Computed values

| Formula | Symmetry | Functional | L* value | a* (CIELAB colour) | CIE b* | C* |
|---|---|---|---|---|---|---|
| AcSnH | Cmcm, no. 63 | r²SCAN | 71 | 2 | -3 | 3 |